Simulation summary

* cubic CuBC4N4 in P-43m, Re atom occupying a Cu lattice site, 1 in 4: PBEsol net spin moment of the cell 2 μB, largest spin moment on one atom 0.466 μB
* rhombohedral TaBiBa2O6 in R-3, La atom occupying a Ta lattice site, 1 in 4: r2SCAN+D3(BJ)-ATM (remark: doubtful) net spin moment of the cell 2 μB
* double perovskite ReCoBa2O6, Cd atom occupying a Co lattice site, 1 in 4: r2SCAN+rVV10 (remark: not the ground state) net spin moment of the cell 5 μB, largest spin moment on one atom 2.432 μB
* 4Hb-TaS2, Gd atom occupying a Ta lattice site (site 2 of 2), 25% Gd: HSEsol (remark: doubtful: the cells may be in different spin or electronic states, so their differences needn't come from the stated change) net spin moment of the cell 6.431 μB
* Ruddlesden–Popper Ti2Sr3O7, In atom occupying a Ti lattice site, 1 in 8: LDA (remark: doubtful: the moment doesn't fit the electron count, so bands are partly filled on this k-mesh) net spin moment of the cell 0.733 μB, largest spin moment on one atom 0.063 μB
* BaZnCl4 in Pbcn, neutral Ba vacancy, 24-atom cell: SOGGA net spin moment of the cell 1.996 μB, largest spin moment on one atom 0.213 μB
* tetragonal ScNaRb2Br6 in I4/m, S atom occupying a Br lattice site (2-fold site), 1 in 30: r2SCAN net spin moment of the cell 1 μB, largest spin moment on one atom 0.619 μB
* stannite-type HgCu2SiTe4, Nb atom occupying a Hg lattice site, 1 in 5: optB88-vdW (remark: doubtful: the moment doesn't fit the electron count, so bands are partly filled on this k-mesh) net spin moment of the cell 0.779 μB, largest spin moment on one atom 0.717 μB